DFT results

- Zr5Te4 (I4/m): PBEsol density of states within about 0.2 eV of the Fermi level 0.603 states/eV per atom